Simulation summary

compound; symmetry; case; functional; remark; result
HfMo2Se5Te; Cm; -; rVV10; -; heat of formation -0.64 eV per atom
Hf3TaO; Pm-3m; +4.5% uniaxial strain along [110], other dimensions held; r²SCAN+SOC; -; computed band gap 0.00 eV
NbNi4; I4/m; -; GGA-PBEsol; -; "DOS within ~0.2 eV of E_F 1.177 states/eV per atom; Hill-averaged shear modulus G_H 81.65 GPa; modulus of elasticity (Hill average) 219.2 GPa; c11 318.9 GPa; c12 175.3 GPa; c13 197.6 GPa"
KLaSe2; P-3m1; -; mBJ; -; reciprocal of the direction-averaged inverse hole effective mass 0.946 m_0
GaAl2P3; Imm2; -; vdW-DF3-opt2; -; cell volume per atom 20.6 Å3/atom
Na2CaHfTe4; P2/m; -; HISS+SOC; -; "computed minimum vertical band gap 0.933 eV; reciprocal of the direction-averaged inverse hole effective mass 0.301 m_0"
Mg5ZnTe6; P-31m; -2% uniaxial strain along [0001]; r²SCAN; without LO-TO splitting; highest Γ-point phonon frequency 300 1/cm
BaAl2GaSi; I4mm; -; PET-MAD-S 1.6 (machine-learned potential); -; "c44 49.33 GPa; maximum phonon frequency at Γ (simulation cell) 316.6 1/cm; Poisson's ratio (Voigt–Reuss–Hill average) 0.255; polycrystalline longitudinal sound velocity 4.717 km/s; speed of sound (shear waves, polycrystal) 2.704 km/s; Debye temperature from elastic constants 320.0 K"